Task: estimate the r2SCAN+rVV10 result for BaCaZn in Cmcm.
Answer: stiffness coefficient c11 27.6 GPa, stiffness coefficient c12 10.5 GPa, stiffness coefficient c13 15.7 GPa, stiffness coefficient c22 21.1 GPa, stiffness coefficient c23 11.4 GPa and stiffness coefficient c33 31.8 GPa

Task: estimate the r2SCAN+U result for K2CeMnO4 in P2/m.
Answer: stiffness coefficient c46 -5.0 GPa